Calculated properties

PET-OMat-S (machine-learned potential) predicts that ScRuAl₅ (P4/mmm) has an E_f of -0.5 eV per atom.
PET-OMat-S (machine-learned potential) gives SrAgGa₃ (I4mm) an E_f of -0.4 eV per atom.